Computed values

At the rVV10 level, PtTi3S4Se2Te2 in P1 shows a V/N of 22.6 Å³ per atom.
According to HSE06, alpha-germanium telluride ((10-10) in-plane biaxial strain of -1.6%) has a theoretical band gap of 0.59 eV. As measured, unstrained GeTe (R3m) has an optical gap of 0.5 eV.
According to LDA (VWN), Zr2Al in I4/mcm (on the lattice of Zr2Si) has a near-Fermi-level density of states (DOS, window half-width ≈ 0.2 eV) of 1.044 states/eV per atom.
At the r2SCAN level, Hf3GaN2 in Immm shows a calculated density of 12.26 g/cm³, a mean nearest-neighbour distance of 2.265 Å, a lattice parameter a of 3.229 Å, a unit-cell edge length b of 5.077 Å, a lattice parameter c of 10.47 Å and an average distance from the Ga site to its 6 nearest neighbors of 2.606 Å.